Relaxed structures from a DFT study of these cases:
- a 2-atom Zn cluster on bare GaN(10-10)
- a single Zn adatom on bare GaN(10-10)
- a 3-atom Zn cluster on bare GaN(10-10)
- a 4-atom Zn cluster on bare GaN(10-10)
- a 5-atom Zn cluster on bare GaN(10-10)
- a 6-atom Zn cluster on bare GaN(10-10)

They can include metastable forms and reference structures, such as a clean host or a free molecule. Learned potentials proposed many of the starting structures, and made any amorphous part.

A slab (Ga48N48Zn2), relaxed in rev-vdW-DF2 with the first 48 atoms held:
98
Lattice="10.8451 0 0 -4.9375 9.0948 0 0 0 27.6" pbc="T T F"
N 8.517 0.959 2
N 0.464 2.475 2
N 3.256 3.991 2
N 6.048 5.507 2
N -2.005 7.022 2
N 0.787 8.538 2
Ga 1.319 0.9 2.248
Ga 4.111 2.416 2.248
Ga 6.903 3.932 2.248
Ga -1.15 5.448 2.248
Ga 1.642 6.964 2.248
Ga 4.434 8.479 2.248
Ga 6.825 0.746 2.797
Ga -1.228 2.262 2.797
Ga 1.564 3.778 2.797
Ga 4.356 5.293 2.797
Ga -3.697 6.809 2.797
Ga -0.904 8.325 2.797
N 3.105 0.939 2.882
N 5.898 2.455 2.882
N -2.156 3.97 2.882
N 0.637 5.486 2.882
N 3.429 7.002 2.882
N -4.624 8.518 2.882
N 7.118 0.207 4.729
N -0.935 1.723 4.729
N 1.857 3.238 4.729
N 4.649 4.754 4.729
N -3.404 6.27 4.729
N -0.612 7.786 4.729
Ga -0.011 0.02 4.779
Ga 2.781 1.536 4.779
Ga 5.573 3.052 4.779
Ga -2.48 4.567 4.779
Ga 0.312 6.083 4.779
Ga 3.105 7.599 4.779
N 1.699 0.199 5.649
Ga 8.215 1.514 5.622
N 4.491 1.715 5.649
Ga 0.162 3.03 5.622
N 7.284 3.231 5.649
Ga 2.955 4.546 5.622
N -0.77 4.747 5.649
Ga 5.747 6.062 5.622
N 2.023 6.263 5.649
Ga -2.306 7.578 5.622
N 4.815 7.778 5.649
Ga 0.486 9.093 5.622
Ga 1.402 0.749 7.534
N 8.518 0.956 7.496
Ga 4.185 2.275 7.528
N 0.47 2.474 7.498
Ga 6.977 3.794 7.518
N 3.264 4 7.503
Ga -1.072 5.309 7.527
N 6.047 5.507 7.494
Ga 1.724 6.811 7.535
N -2.017 7.021 7.502
Ga 4.516 8.327 7.531
N 0.785 8.533 7.498
Ga 6.814 0.761 8.385
Ga -1.234 2.278 8.384
N 5.894 2.478 8.446
Ga 1.557 3.806 8.391
N 8.672 3.985 8.444
Ga 4.358 5.335 8.427
Ga 7.112 6.831 8.426
N 3.411 7.034 8.45
Ga -0.924 8.347 8.391
N -4.642 8.55 8.449
N 3.097 0.968 8.456
N 0.616 5.509 8.457
N 7.131 0.173 10.303
N -0.915 1.693 10.303
Ga 5.556 3.028 10.339
N 1.869 3.211 10.308
Ga -2.449 4.568 10.332
N 4.675 4.754 10.301
N 7.428 6.248 10.298
N -0.595 7.76 10.308
Ga 2.797 1.498 10.407
Ga 0.335 6.048 10.409
Ga 3.156 7.545 10.404
Ga 5.912 9.042 10.404
Ga 5.345 0.139 10.969
Ga 8.162 1.611 10.967
Ga 0.087 3.172 10.969
Ga 2.898 4.685 10.965
Ga -2.393 7.702 10.961
N 1.698 0.201 11.232
N 4.498 1.736 11.242
N -0.794 4.752 11.247
N 2.021 6.263 11.234
N 7.286 3.225 11.254
N 4.809 7.788 11.255
Ga 5.701 6.145 11.353
Zn 6.696 4.42 12.83
Zn 8.027 3.779 14.965

A slab (Ga48N48Zn3), relaxed in r2SCAN+rVV10 with the first 48 atoms held:
99
Lattice="10.8451 0 0 -4.9375 9.0948 0 0 0 27.6" pbc="T T F"
N 8.517 0.959 2
N 0.464 2.475 2
N 3.256 3.991 2
N 6.048 5.507 2
N -2.005 7.022 2
N 0.787 8.538 2
Ga 1.319 0.9 2.248
Ga 4.111 2.416 2.248
Ga 6.903 3.932 2.248
Ga -1.15 5.448 2.248
Ga 1.642 6.964 2.248
Ga 4.434 8.479 2.248
Ga 6.825 0.746 2.797
Ga -1.228 2.262 2.797
Ga 1.564 3.778 2.797
Ga 4.356 5.293 2.797
Ga -3.697 6.809 2.797
Ga -0.904 8.325 2.797
N 3.105 0.939 2.882
N 5.898 2.455 2.882
N -2.156 3.97 2.882
N 0.637 5.486 2.882
N 3.429 7.002 2.882
N -4.624 8.518 2.882
N 7.118 0.207 4.729
N -0.935 1.723 4.729
N 1.857 3.238 4.729
N 4.649 4.754 4.729
N -3.404 6.27 4.729
N -0.612 7.786 4.729
Ga -0.011 0.02 4.779
Ga 2.781 1.536 4.779
Ga 5.573 3.052 4.779
Ga -2.48 4.567 4.779
Ga 0.312 6.083 4.779
Ga 3.105 7.599 4.779
N 1.699 0.199 5.649
Ga 8.215 1.514 5.622
N 4.491 1.715 5.649
Ga 0.162 3.03 5.622
N 7.284 3.231 5.649
Ga 2.955 4.546 5.622
N -0.77 4.747 5.649
Ga 5.747 6.062 5.622
N 2.023 6.263 5.649
Ga -2.306 7.578 5.622
N 4.815 7.778 5.649
Ga 0.486 9.093 5.622
Ga 1.386 0.777 7.491
N 8.529 0.968 7.477
Ga 4.183 2.284 7.494
N 0.46 2.482 7.484
Ga 6.977 3.787 7.506
N 3.242 3.986 7.477
Ga -1.067 5.294 7.512
N 6.033 5.498 7.48
Ga 1.723 6.822 7.506
N -2.002 7.017 7.48
Ga 4.506 8.347 7.494
N 0.802 8.545 7.48
Ga 7.136 6.813 8.337
Ga -0.901 8.337 8.338
Ga 6.837 0.786 8.371
N 3.096 0.945 8.393
Ga -1.248 2.307 8.4
N 5.869 2.47 8.401
Ga 1.537 3.82 8.401
N 8.662 4.003 8.397
Ga 4.315 5.305 8.373
N 0.622 5.527 8.396
N 3.43 7.035 8.399
N -4.625 8.528 8.391
Ga 10.834 0.017 10.23
N 7.142 0.199 10.232
Ga 2.781 1.534 10.232
N 9.907 1.711 10.232
N 1.867 3.234 10.234
N 4.644 4.726 10.233
N 7.455 6.236 10.249
Ga 5.633 3.04 10.289
Ga 8.404 4.49 10.338
Ga 0.355 6.007 10.337
Ga 3.082 7.544 10.288
N -0.591 7.754 10.25
Ga 5.387 0.107 10.869
Ga 5.677 6.15 10.87
Ga -2.364 7.684 10.862
N 1.702 0.191 11.149
Ga 0.116 3.117 11.132
N 7.274 3.229 11.145
N -0.765 4.738 11.119
N 2.03 6.266 11.14
Ga 8.176 1.608 11.204
N 4.486 1.698 11.168
Ga 2.898 4.63 11.205
N 4.831 7.771 11.167
Zn 1.028 1.417 12.722
Zn 3.702 2.838 12.667
Zn 4.303 9.054 12.666

A slab (Ga48N48Zn3), relaxed in r2SCAN+rVV10 with the first 48 atoms held:
99
Lattice="10.8451 0 0 -4.9375 9.0948 0 0 0 27.6" pbc="T T F"
N 8.517 0.959 2
N 0.464 2.475 2
N 3.256 3.991 2
N 6.048 5.507 2
N -2.005 7.022 2
N 0.787 8.538 2
Ga 1.319 0.9 2.248
Ga 4.111 2.416 2.248
Ga 6.903 3.932 2.248
Ga -1.15 5.448 2.248
Ga 1.642 6.964 2.248
Ga 4.434 8.479 2.248
Ga 6.825 0.746 2.797
Ga -1.228 2.262 2.797
Ga 1.564 3.778 2.797
Ga 4.356 5.293 2.797
Ga -3.697 6.809 2.797
Ga -0.904 8.325 2.797
N 3.105 0.939 2.882
N 5.898 2.455 2.882
N -2.156 3.97 2.882
N 0.637 5.486 2.882
N 3.429 7.002 2.882
N -4.624 8.518 2.882
N 7.118 0.207 4.729
N -0.935 1.723 4.729
N 1.857 3.238 4.729
N 4.649 4.754 4.729
N -3.404 6.27 4.729
N -0.612 7.786 4.729
Ga -0.011 0.02 4.779
Ga 2.781 1.536 4.779
Ga 5.573 3.052 4.779
Ga -2.48 4.567 4.779
Ga 0.312 6.083 4.779
Ga 3.105 7.599 4.779
N 1.699 0.199 5.649
Ga 8.215 1.514 5.622
N 4.491 1.715 5.649
Ga 0.162 3.03 5.622
N 7.284 3.231 5.649
Ga 2.955 4.546 5.622
N -0.77 4.747 5.649
Ga 5.747 6.062 5.622
N 2.023 6.263 5.649
Ga -2.306 7.578 5.622
N 4.815 7.778 5.649
Ga 0.486 9.093 5.622
Ga 1.397 0.755 7.51
N 8.517 0.958 7.471
Ga 4.181 2.277 7.506
N 0.464 2.473 7.482
Ga 6.977 3.796 7.494
N 3.264 4 7.485
Ga -1.072 5.313 7.506
N 6.049 5.504 7.471
Ga 1.721 6.819 7.51
N -2.017 7.021 7.485
Ga 4.51 8.341 7.494
N 0.789 8.537 7.482
Ga 1.554 3.808 8.348
Ga -0.925 8.35 8.349
Ga 6.818 0.779 8.354
N 3.091 0.964 8.412
Ga 9.593 2.286 8.354
N 5.888 2.483 8.394
N 8.671 3.994 8.394
Ga 4.369 5.329 8.391
N 0.623 5.512 8.412
Ga 7.112 6.818 8.391
N 3.429 7.032 8.403
N 6.196 8.534 8.403
N 7.143 0.181 10.222
N 9.918 1.688 10.222
N 4.671 4.771 10.249
N 7.414 6.261 10.249
Ga 2.798 1.503 10.349
Ga 5.558 3.042 10.273
N 1.87 3.214 10.255
Ga -2.463 4.575 10.273
Ga 0.331 6.052 10.348
Ga 3.131 7.538 10.284
N -0.599 7.761 10.255
Ga -4.912 9.06 10.284
Ga 5.358 0.143 10.858
Ga 0.077 3.164 10.858
Ga 2.897 4.69 10.873
Ga -2.395 7.704 10.873
N 1.689 0.196 11.144
Ga 8.17 1.597 11.057
N 4.508 1.724 11.133
N 7.28 3.238 11.126
N -0.787 4.738 11.132
N 2.031 6.269 11.144
N 4.816 7.775 11.245
Ga 5.755 6.046 11.408
Zn 4.158 8.987 12.631
Zn 6.712 4.286 12.85
Zn 7.793 2.296 13.81

A slab (Ga48N48Zn3), relaxed in r2SCAN+rVV10 with the first 48 atoms held:
99
Lattice="10.8451 0 0 -4.9375 9.0948 0 0 0 27.6" pbc="T T F"
N 8.517 0.959 2
N 0.464 2.475 2
N 3.256 3.991 2
N 6.048 5.507 2
N -2.005 7.022 2
N 0.787 8.538 2
Ga 1.319 0.9 2.248
Ga 4.111 2.416 2.248
Ga 6.903 3.932 2.248
Ga -1.15 5.448 2.248
Ga 1.642 6.964 2.248
Ga 4.434 8.479 2.248
Ga 6.825 0.746 2.797
Ga -1.228 2.262 2.797
Ga 1.564 3.778 2.797
Ga 4.356 5.293 2.797
Ga -3.697 6.809 2.797
Ga -0.904 8.325 2.797
N 3.105 0.939 2.882
N 5.898 2.455 2.882
N -2.156 3.97 2.882
N 0.637 5.486 2.882
N 3.429 7.002 2.882
N -4.624 8.518 2.882
N 7.118 0.207 4.729
N -0.935 1.723 4.729
N 1.857 3.238 4.729
N 4.649 4.754 4.729
N -3.404 6.27 4.729
N -0.612 7.786 4.729
Ga -0.011 0.02 4.779
Ga 2.781 1.536 4.779
Ga 5.573 3.052 4.779
Ga -2.48 4.567 4.779
Ga 0.312 6.083 4.779
Ga 3.105 7.599 4.779
N 1.699 0.199 5.649
Ga 8.215 1.514 5.622
N 4.491 1.715 5.649
Ga 0.162 3.03 5.622
N 7.284 3.231 5.649
Ga 2.955 4.546 5.622
N -0.77 4.747 5.649
Ga 5.747 6.062 5.622
N 2.023 6.263 5.649
Ga -2.306 7.578 5.622
N 4.815 7.778 5.649
Ga 0.486 9.093 5.622
Ga 1.388 0.773 7.493
N 8.529 0.967 7.484
Ga 4.18 2.288 7.493
N 0.471 2.483 7.476
Ga 6.98 3.792 7.505
N 3.245 3.989 7.476
Ga -1.069 5.297 7.511
N 6.035 5.5 7.484
Ga 1.724 6.813 7.511
N -2.006 7.017 7.48
Ga 4.51 8.338 7.506
N 0.792 8.536 7.48
Ga 6.824 0.767 8.343
Ga 7.131 6.822 8.343
Ga -0.91 8.334 8.342
N 3.1 0.949 8.402
Ga -1.222 2.313 8.378
N 5.876 2.464 8.398
Ga 1.541 3.821 8.409
N 8.667 4 8.405
Ga 4.31 5.316 8.378
N 0.616 5.525 8.4
N 3.417 7.037 8.405
N -4.62 8.541 8.398
Ga 2.773 1.551 10.232
N -0.917 1.711 10.237
N 1.857 3.238 10.232
N 4.649 4.733 10.237
N 7.132 0.177 10.252
Ga 5.615 3.06 10.271
Ga -2.429 4.519 10.345
Ga 0.359 5.998 10.344
N -3.387 6.242 10.252
Ga 3.117 7.53 10.345
N -0.597 7.759 10.257
Ga 5.867 9.084 10.271
Ga 5.368 0.11 10.88
Ga 8.155 1.657 10.869
Ga 5.66 6.19 10.87
Ga -2.369 7.685 10.88
N 7.274 3.223 11.137
N -0.762 4.732 11.142
N 2.03 6.249 11.142
N 4.826 7.783 11.137
N 1.701 0.202 11.166
N 4.489 1.715 11.166
Ga 0.134 3.113 11.219
Ga 2.901 4.615 11.218
Zn 1.076 1.344 12.71
Zn 3.87 2.861 12.71
Zn 2.588 1.892 14.608

A slab (Ga48N48Zn3), relaxed in PBEsol with the first 48 atoms held:
99
Lattice="10.8451 0 0 -4.9375 9.0948 0 0 0 27.6" pbc="T T F"
N 8.517 0.959 2
N 0.464 2.475 2
N 3.256 3.991 2
N 6.048 5.507 2
N -2.005 7.022 2
N 0.787 8.538 2
Ga 1.319 0.9 2.248
Ga 4.111 2.416 2.248
Ga 6.903 3.932 2.248
Ga -1.15 5.448 2.248
Ga 1.642 6.964 2.248
Ga 4.434 8.479 2.248
Ga 6.825 0.746 2.797
Ga -1.228 2.262 2.797
Ga 1.564 3.778 2.797
Ga 4.356 5.293 2.797
Ga -3.697 6.809 2.797
Ga -0.904 8.325 2.797
N 3.105 0.939 2.882
N 5.898 2.455 2.882
N -2.156 3.97 2.882
N 0.637 5.486 2.882
N 3.429 7.002 2.882
N -4.624 8.518 2.882
N 7.118 0.207 4.729
N -0.935 1.723 4.729
N 1.857 3.238 4.729
N 4.649 4.754 4.729
N -3.404 6.27 4.729
N -0.612 7.786 4.729
Ga -0.011 0.02 4.779
Ga 2.781 1.536 4.779
Ga 5.573 3.052 4.779
Ga -2.48 4.567 4.779
Ga 0.312 6.083 4.779
Ga 3.105 7.599 4.779
N 1.699 0.199 5.649
Ga 8.215 1.514 5.622
N 4.491 1.715 5.649
Ga 0.162 3.03 5.622
N 7.284 3.231 5.649
Ga 2.955 4.546 5.622
N -0.77 4.747 5.649
Ga 5.747 6.062 5.622
N 2.023 6.263 5.649
Ga -2.306 7.578 5.622
N 4.815 7.778 5.649
Ga 0.486 9.093 5.622
Ga 1.397 0.755 7.515
N 8.517 0.958 7.474
Ga 4.182 2.276 7.51
N 0.463 2.472 7.485
Ga 6.977 3.796 7.498
N 3.265 4 7.488
Ga -1.072 5.312 7.51
N 6.049 5.505 7.474
Ga 1.722 6.819 7.515
N -2.017 7.02 7.488
Ga 4.51 8.34 7.498
N 0.79 8.537 7.485
Ga 6.82 0.779 8.364
N 3.09 0.965 8.42
Ga 9.592 2.284 8.364
N 5.889 2.484 8.403
Ga 1.554 3.807 8.356
N 8.67 3.994 8.403
Ga 4.369 5.328 8.399
N 0.623 5.513 8.42
Ga 7.113 6.818 8.398
N 3.429 7.032 8.413
Ga -0.924 8.349 8.357
N 6.195 8.534 8.413
N 7.145 0.181 10.234
N 9.916 1.686 10.233
Ga 5.559 3.039 10.285
N 1.871 3.212 10.265
Ga -2.461 4.573 10.285
N 4.674 4.771 10.261
N 7.413 6.258 10.261
Ga 3.131 7.539 10.299
N -0.598 7.76 10.265
Ga -4.912 9.06 10.299
Ga 2.798 1.502 10.357
Ga 0.332 6.05 10.357
Ga 5.356 0.147 10.863
Ga 0.074 3.168 10.863
Ga 2.895 4.693 10.878
Ga -2.397 7.708 10.878
Ga 8.172 1.595 11.084
N 7.279 3.239 11.148
N 1.688 0.199 11.165
N 4.505 1.728 11.153
N -0.787 4.742 11.154
N 2.029 6.272 11.166
N 4.818 7.772 11.267
Ga 5.756 6.045 11.415
Zn 4.157 8.991 12.647
Zn 6.712 4.288 12.85
Zn 7.785 2.312 13.864

A slab (Ga48N48Zn3), relaxed in rev-vdW-DF2 with the first 48 atoms held:
99
Lattice="10.8451 0 0 -4.9375 9.0948 0 0 0 27.6" pbc="T T F"
N 8.517 0.959 2
N 0.464 2.475 2
N 3.256 3.991 2
N 6.048 5.507 2
N -2.005 7.022 2
N 0.787 8.538 2
Ga 1.319 0.9 2.248
Ga 4.111 2.416 2.248
Ga 6.903 3.932 2.248
Ga -1.15 5.448 2.248
Ga 1.642 6.964 2.248
Ga 4.434 8.479 2.248
Ga 6.825 0.746 2.797
Ga -1.228 2.262 2.797
Ga 1.564 3.778 2.797
Ga 4.356 5.293 2.797
Ga -3.697 6.809 2.797
Ga -0.904 8.325 2.797
N 3.105 0.939 2.882
N 5.898 2.455 2.882
N -2.156 3.97 2.882
N 0.637 5.486 2.882
N 3.429 7.002 2.882
N -4.624 8.518 2.882
N 7.118 0.207 4.729
N -0.935 1.723 4.729
N 1.857 3.238 4.729
N 4.649 4.754 4.729
N -3.404 6.27 4.729
N -0.612 7.786 4.729
Ga -0.011 0.02 4.779
Ga 2.781 1.536 4.779
Ga 5.573 3.052 4.779
Ga -2.48 4.567 4.779
Ga 0.312 6.083 4.779
Ga 3.105 7.599 4.779
N 1.699 0.199 5.649
Ga 8.215 1.514 5.622
N 4.491 1.715 5.649
Ga 0.162 3.03 5.622
N 7.284 3.231 5.649
Ga 2.955 4.546 5.622
N -0.77 4.747 5.649
Ga 5.747 6.062 5.622
N 2.023 6.263 5.649
Ga -2.306 7.578 5.622
N 4.815 7.778 5.649
Ga 0.486 9.093 5.622
Ga 1.399 0.753 7.532
N 8.517 0.958 7.489
Ga 4.185 2.273 7.53
N 0.461 2.473 7.5
Ga 6.979 3.792 7.516
N 3.264 4 7.503
Ga -1.07 5.308 7.529
N 6.049 5.505 7.489
Ga 1.721 6.816 7.533
N -2.016 7.021 7.502
Ga 4.511 8.337 7.516
N 0.79 8.539 7.501
Ga 6.823 0.774 8.402
Ga 9.594 2.279 8.401
N 5.89 2.484 8.443
Ga 1.555 3.803 8.39
N 8.67 3.993 8.442
Ga 4.369 5.323 8.429
Ga 7.117 6.815 8.428
N 3.427 7.032 8.447
Ga -0.921 8.346 8.39
N 6.197 8.535 8.446
N 3.09 0.965 8.46
N 0.622 5.513 8.46
N 7.146 0.186 10.285
N 9.911 1.688 10.283
Ga 5.568 3.032 10.34
N 1.871 3.213 10.311
Ga -2.46 4.561 10.338
N 4.677 4.769 10.306
N 7.414 6.254 10.304
Ga 3.131 7.541 10.346
N -0.599 7.76 10.312
Ga -4.914 9.061 10.344
Ga 2.8 1.499 10.413
Ga 0.332 6.047 10.415
Ga 5.361 0.139 10.953
Ga 0.078 3.158 10.952
Ga 2.9 4.686 10.963
Ga -2.395 7.7 10.963
N 1.683 0.2 11.24
Ga 8.178 1.584 11.187
N 4.504 1.731 11.232
N 7.28 3.238 11.238
N -0.791 4.744 11.234
N 2.03 6.276 11.24
N 4.818 7.773 11.313
Ga 5.75 6.058 11.451
Zn 4.177 8.967 12.773
Zn 6.704 4.328 12.929
Zn 7.789 2.404 14.152

A slab (Ga48N48Zn3), relaxed in PBEsol with the first 48 atoms held:
99
Lattice="10.8451 0 0 -4.9375 9.0948 0 0 0 27.6" pbc="T T F"
N 8.517 0.959 2
N 0.464 2.475 2
N 3.256 3.991 2
N 6.048 5.507 2
N -2.005 7.022 2
N 0.787 8.538 2
Ga 1.319 0.9 2.248
Ga 4.111 2.416 2.248
Ga 6.903 3.932 2.248
Ga -1.15 5.448 2.248
Ga 1.642 6.964 2.248
Ga 4.434 8.479 2.248
Ga 6.825 0.746 2.797
Ga -1.228 2.262 2.797
Ga 1.564 3.778 2.797
Ga 4.356 5.293 2.797
Ga -3.697 6.809 2.797
Ga -0.904 8.325 2.797
N 3.105 0.939 2.882
N 5.898 2.455 2.882
N -2.156 3.97 2.882
N 0.637 5.486 2.882
N 3.429 7.002 2.882
N -4.624 8.518 2.882
N 7.118 0.207 4.729
N -0.935 1.723 4.729
N 1.857 3.238 4.729
N 4.649 4.754 4.729
N -3.404 6.27 4.729
N -0.612 7.786 4.729
Ga -0.011 0.02 4.779
Ga 2.781 1.536 4.779
Ga 5.573 3.052 4.779
Ga -2.48 4.567 4.779
Ga 0.312 6.083 4.779
Ga 3.105 7.599 4.779
N 1.699 0.199 5.649
Ga 8.215 1.514 5.622
N 4.491 1.715 5.649
Ga 0.162 3.03 5.622
N 7.284 3.231 5.649
Ga 2.955 4.546 5.622
N -0.77 4.747 5.649
Ga 5.747 6.062 5.622
N 2.023 6.263 5.649
Ga -2.306 7.578 5.622
N 4.815 7.778 5.649
Ga 0.486 9.093 5.622
Ga 1.388 0.771 7.498
N 8.53 0.967 7.488
Ga 4.181 2.287 7.498
N 0.471 2.483 7.479
Ga 6.98 3.79 7.511
N 3.246 3.99 7.479
Ga -1.069 5.297 7.514
N 6.035 5.5 7.488
Ga 1.724 6.814 7.514
N -2.006 7.017 7.483
Ga 4.511 8.337 7.511
N 0.792 8.536 7.483
Ga 6.823 0.768 8.353
N 3.1 0.949 8.41
Ga -1.222 2.312 8.387
N 5.874 2.465 8.411
Ga 1.54 3.821 8.409
N 8.667 4 8.415
Ga 4.311 5.316 8.386
N 0.615 5.526 8.408
Ga 7.131 6.822 8.353
N 3.416 7.037 8.415
Ga -0.909 8.334 8.35
N -4.621 8.543 8.412
Ga 2.774 1.55 10.242
N 1.857 3.239 10.233
N 7.134 0.175 10.265
N -0.914 1.713 10.252
Ga 5.614 3.059 10.291
N 4.646 4.731 10.252
N -3.386 6.239 10.264
N -0.595 7.755 10.267
Ga 5.868 9.084 10.291
Ga -2.428 4.518 10.356
Ga 0.359 5.997 10.354
Ga 3.118 7.529 10.356
Ga 5.366 0.113 10.888
Ga 8.153 1.661 10.877
Ga 5.657 6.194 10.877
Ga -2.371 7.688 10.887
N 1.702 0.206 11.19
N 4.485 1.717 11.19
Ga 0.137 3.118 11.219
N 7.273 3.228 11.162
Ga 2.895 4.615 11.219
N -0.764 4.737 11.165
N 2.028 6.253 11.165
N 4.823 7.785 11.162
Zn 1.112 1.383 12.729
Zn 3.819 2.853 12.729
Zn 2.559 1.949 14.678

A slab (Ga48N48Zn3), relaxed in rev-vdW-DF2 with the first 48 atoms held:
99
Lattice="10.8451 0 0 -4.9375 9.0948 0 0 0 27.6" pbc="T T F"
N 8.517 0.959 2
N 0.464 2.475 2
N 3.256 3.991 2
N 6.048 5.507 2
N -2.005 7.022 2
N 0.787 8.538 2
Ga 1.319 0.9 2.248
Ga 4.111 2.416 2.248
Ga 6.903 3.932 2.248
Ga -1.15 5.448 2.248
Ga 1.642 6.964 2.248
Ga 4.434 8.479 2.248
Ga 6.825 0.746 2.797
Ga -1.228 2.262 2.797
Ga 1.564 3.778 2.797
Ga 4.356 5.293 2.797
Ga -3.697 6.809 2.797
Ga -0.904 8.325 2.797
N 3.105 0.939 2.882
N 5.898 2.455 2.882
N -2.156 3.97 2.882
N 0.637 5.486 2.882
N 3.429 7.002 2.882
N -4.624 8.518 2.882
N 7.118 0.207 4.729
N -0.935 1.723 4.729
N 1.857 3.238 4.729
N 4.649 4.754 4.729
N -3.404 6.27 4.729
N -0.612 7.786 4.729
Ga -0.011 0.02 4.779
Ga 2.781 1.536 4.779
Ga 5.573 3.052 4.779
Ga -2.48 4.567 4.779
Ga 0.312 6.083 4.779
Ga 3.105 7.599 4.779
N 1.699 0.199 5.649
Ga 8.215 1.514 5.622
N 4.491 1.715 5.649
Ga 0.162 3.03 5.622
N 7.284 3.231 5.649
Ga 2.955 4.546 5.622
N -0.77 4.747 5.649
Ga 5.747 6.062 5.622
N 2.023 6.263 5.649
Ga -2.306 7.578 5.622
N 4.815 7.778 5.649
Ga 0.486 9.093 5.622
Ga 1.393 0.767 7.518
N 8.531 0.967 7.501
Ga 4.182 2.282 7.518
N 0.472 2.484 7.497
Ga 6.983 3.786 7.528
N 3.244 3.989 7.497
Ga -1.066 5.293 7.533
N 6.034 5.499 7.501
Ga 1.726 6.809 7.533
N -2.006 7.018 7.497
Ga 4.513 8.333 7.528
N 0.792 8.536 7.497
Ga 6.826 0.762 8.384
Ga -1.22 2.305 8.419
N 5.877 2.463 8.445
Ga 4.316 5.31 8.419
N 0.617 5.522 8.448
Ga 7.134 6.817 8.384
Ga -0.908 8.332 8.385
N -4.62 8.54 8.445
N 3.099 0.951 8.454
Ga 1.546 3.811 8.453
N 8.668 3.998 8.451
N 3.417 7.035 8.451
N 7.136 0.174 10.306
Ga 2.777 1.543 10.312
N -0.911 1.715 10.299
Ga 5.614 3.049 10.335
N 1.856 3.241 10.304
N 4.642 4.729 10.3
N -3.387 6.237 10.306
N -0.594 7.753 10.309
Ga 5.877 9.079 10.335
Ga -2.43 4.515 10.406
Ga 0.359 5.997 10.404
Ga 3.122 7.529 10.406
Ga 5.374 0.099 10.974
Ga 8.158 1.652 10.961
Ga 5.663 6.184 10.961
Ga -2.363 7.674 10.974
N 7.268 3.227 11.234
N -0.771 4.747 11.242
N 2.024 6.264 11.242
N 4.826 7.789 11.234
N 1.701 0.2 11.262
N 4.49 1.713 11.262
Ga 0.132 3.116 11.297
Ga 2.899 4.618 11.297
Zn 1.034 1.343 12.857
Zn 3.896 2.897 12.857
Zn 2.638 1.801 14.818

A slab (Ga48N48Zn4), relaxed in r2SCAN+rVV10 with the first 48 atoms held:
100
Lattice="10.8451 0 0 -4.9375 9.0948 0 0 0 27.6" pbc="T T F"
N 8.517 0.959 2
N 0.464 2.475 2
N 3.256 3.991 2
N 6.048 5.507 2
N -2.005 7.022 2
N 0.787 8.538 2
Ga 1.319 0.9 2.248
Ga 4.111 2.416 2.248
Ga 6.903 3.932 2.248
Ga -1.15 5.448 2.248
Ga 1.642 6.964 2.248
Ga 4.434 8.479 2.248
Ga 6.825 0.746 2.797
Ga -1.228 2.262 2.797
Ga 1.564 3.778 2.797
Ga 4.356 5.293 2.797
Ga -3.697 6.809 2.797
Ga -0.904 8.325 2.797
N 3.105 0.939 2.882
N 5.898 2.455 2.882
N -2.156 3.97 2.882
N 0.637 5.486 2.882
N 3.429 7.002 2.882
N -4.624 8.518 2.882
N 7.118 0.207 4.729
N -0.935 1.723 4.729
N 1.857 3.238 4.729
N 4.649 4.754 4.729
N -3.404 6.27 4.729
N -0.612 7.786 4.729
Ga -0.011 0.02 4.779
Ga 2.781 1.536 4.779
Ga 5.573 3.052 4.779
Ga -2.48 4.567 4.779
Ga 0.312 6.083 4.779
Ga 3.105 7.599 4.779
N 1.699 0.199 5.649
Ga 8.215 1.514 5.622
N 4.491 1.715 5.649
Ga 0.162 3.03 5.622
N 7.284 3.231 5.649
Ga 2.955 4.546 5.622
N -0.77 4.747 5.649
Ga 5.747 6.062 5.622
N 2.023 6.263 5.649
Ga -2.306 7.578 5.622
N 4.815 7.778 5.649
Ga 0.486 9.093 5.622
Ga 1.386 0.773 7.492
N 8.53 0.967 7.473
Ga 4.18 2.29 7.492
N 0.462 2.482 7.483
Ga 6.974 3.797 7.493
N 3.251 3.997 7.484
Ga -1.073 5.301 7.509
N 6.033 5.5 7.473
Ga 1.724 6.817 7.509
N -2.016 7.015 7.48
Ga 4.509 8.346 7.493
N 0.799 8.542 7.48
Ga -0.907 8.33 8.334
Ga 6.843 0.774 8.366
N 3.1 0.947 8.391
Ga -1.242 2.296 8.398
N 5.884 2.469 8.393
Ga 1.541 3.819 8.393
N 8.657 3.991 8.398
Ga 4.336 5.324 8.399
N 0.616 5.522 8.401
Ga 7.114 6.809 8.367
N 3.428 7.041 8.398
N -4.631 8.537 8.394
N 7.148 0.201 10.229
Ga 2.786 1.526 10.232
N 9.899 1.714 10.232
Ga 5.594 3.043 10.238
N 1.862 3.227 10.233
N 4.663 4.756 10.234
N 7.43 6.24 10.23
Ga 5.892 9.093 10.239
Ga -2.43 4.528 10.286
Ga 0.351 6.008 10.345
Ga 3.111 7.535 10.288
N -0.594 7.752 10.251
Ga 5.386 0.106 10.854
Ga -2.375 7.665 10.856
Ga 0.11 3.112 11.132
Ga 2.915 4.633 11.132
N -0.78 4.737 11.136
N 2.036 6.263 11.132
N 1.706 0.186 11.151
Ga 8.199 1.56 11.23
N 4.496 1.703 11.151
N 7.275 3.218 11.183
Ga 5.718 6.099 11.235
N 4.831 7.778 11.188
Zn 1.119 1.449 12.707
Zn 3.753 2.877 12.709
Zn 6.557 4.342 12.658
Zn 4.275 8.998 12.656
